| Compound | Symmetry | Case | Method | Remark | Result |
|---|---|---|---|---|---|
| LaY3O6 | C2 | La on Y's site, site 4c at 0.24 0.28 0.74, in the growth that favours it most | r2SCAN with HSE06 band edges | - | ΔHf (EF = E_VBM + Eg/2) 0.07 eV |
| Mg2CaAs2 | P-3m1 | point defect H_i | DFT-HSE06 | - | (1-/1+) defect level above the top of the valence band 0.94 eV; (1-/1+) defect level below the bottom of the conduction band 0.97 eV |
| AuSrBa | C2/m | - | r2SCAN+rVV10 | - | energy of exfoliation 53.4 meV/Å²; layer exfoliation energy (ΔE_exf) 276 meV per atom; monolayer density of states at the Fermi level 1.12 per eV per atom; monolayer WF 3.12 eV; monolayer thickness excluding van der Waals radii 3.76 angstrom |
| KAuO2 (potassium aurate) | Pmmm | (011) slab, terminated by O over KAu, from the bulk band edges | DFT-r2SCAN | - | ionization energy 5.17 eV |
| rutile SnO2 | P42/mnm | C on Sn's site | DFT-HSE06 | - | zero-phonon line (ZPL) for electron capture at q = +1 1.66 eV; lattice relaxation energy for electron capture by the +1 charge state 1.18 eV; mean phonon energy Eph for capture of an electron by the +1 charge state 62 meV; lower-bound Huang-Rhys factor for capture of an electron by the defect with charge +1 19.1; classical barrier for electron capture by multiphonon emission at a center of charge +1 0.05 eV |
| CsNaMoO4·2H2O | P2_12_12_1 | (001) slab, terminated by O over O and H | DFT-r2SCAN | - | ESS − EV (filled surface states) 0.46 eV; azimuthally averaged tensile surface stress 0.2 N/m |
| Tm2O3 | Ia-3 | (201) surface, ending in O (out of TmO2) over Tm, TmO (out of TmO2) and 2 O, from the bulk band edges | DFT-r2SCAN | 4f levels left out | conduction band minimum below the vacuum level 0.70 eV |
| Zr3Y4O12 | P-1 | (21-3) slab, terminated by Y2ZrO6 over Zr | DFT-r2SCAN | - | surface energy σ 1.36 J/m2 |
| tetragonal germanium dioxide | - | point defect N_O | DFT-HSE06 | - | (1-/0) defect level above the top of the valence band 2.24 eV; (1-/0) defect level below the bottom of the conduction band 1.50 eV |
| KC6O3NH2Cl2 | P-1 | (001) slab, terminated by Cl over H, from the bulk band edges | DFT-HSE06 | - | ionization energy 5.94 eV |
| Te4O9 | R-3 | self-trapped hole | r2SCAN+rVV10 | - | self-trapping energy 0.37 eV; height of the level above the top of the valence band 1.13 eV; strain energy of the distorted lattice 0.76 eV |
| Ge2SiO6 | C2/c | Sb on Ge's site | DD-RSH-CAM | - | (0/1+) defect level above the top of the valence band 5.78 eV; (0/1+) defect level below the bottom of the conduction band 3.25 eV; (1-/0) defect level above the top of the valence band 5.86 eV; (1-/0) defect level below the bottom of the conduction band 3.17 eV |
| vivianite (Fe3(PO4)2·8H2O) | - | (20-1) slab, terminated by 2 H over 2 O, 2 H, 2 O and P, from the bulk band edges | DFT-HSE06 | - | conduction band minimum below the vacuum level 0.88 eV |
| NiCo3Si8 | Pm-3m | dilute As solute | DFT-r2SCAN | it replaces Si | enthalpy of solution at saturation 0.73 eV; ΔV 3.1 Å³ per solute atom; strongest solute–vacancy binding energy among neighboring sites 0.36 eV |
| CmI3 | R-3 | - | r2SCAN+rVV10 | - | total magnetic moment 0.00 μB per formula unit |
| Ta3SBr7 | Cm | point defect H_i, in the growth that favours it most | r2SCAN+rVV10 with HSE06 band edges | - | defect formation energy of the +1 charge state for EF at the valence band edge 0.87 eV; defect formation energy of the 0 charge state for EF at the valence band edge 1.28 eV; defect formation energy of the -1 charge state for EF at the valence band edge 2.54 eV |